First-principles data

1. hexagonal BaTlSe6I (P-6m2, No. 187): GGA-PBEsol formation energy from the elements -0.48 eV atom⁻¹
2. trigonal Pb4Zn2SeTe5 (P3m1, No. 156): GGA-PBEsol formation energy from the elements -0.29 eV atom⁻¹
3. rhombohedral Sc2GeS (R-3m, No. 166): RPA@r2SCAN formation energy from the elements -1.48 eV atom⁻¹
4. rhombohedral Mg2ScWS6 (R3, No. 146): WC (remark: doubtful: it includes the strain energy of another functional's geometry) formation energy from the elements -1.14 eV atom⁻¹
5. wolframite-type MgMoO4 (P2/c): GGA-PBEsol formation energy from the elements -2.34 eV atom⁻¹ [expt.: MgMoO4 (C2/m): formation enthalpy = -329.9 kcal/mol (298 K)]
6. cubic Ba2LuAsO6 (Fm-3m, No. 225): GGA-PBEsol formation energy from the elements -2.69 eV atom⁻¹
7. orthorhombic In5AlN6 (Cmmm, No. 65): HSE formation energy from the elements 0.12 eV atom⁻¹
8. tetragonal TaNbRu (I4mm, No. 107): HSE formation energy from the elements -0.38 eV atom⁻¹